Computed values

crystal; space group; case; method; remark; result
Hf₃S₅Te; P3m1, no. 156; shear strain of +4.5% between the [112̄0] and [0001] directions; OFR2; -; electronic density of states near the Fermi level (within about 0.2 eV) 0.199 states/eV per atom
Mg2Mo3O8; C2/m; -; GGA-PBEsol; -; B_0 166 GPa
NbRu₃O₈; C2/m, no. 12; at a pressure of 10 GPa; LDA; -; electronic density of states near the Fermi level (within about 0.4 eV) 0.683 states/eV per atom
Mo₃Ag₄Cu; P2/m, no. 10; -; EAM (force field); doubtful: it relaxed to a cell whose proportions differ from the given one's by over 8%; volume per atom 16.8 Å³/atom